DFT results

## (11-20)-oriented CuPt-ordered GaAlAs2 surface, slab thickness = 8.1 Å
PBE+D3(BJ) results
ionization potential (IP): 5.15 eV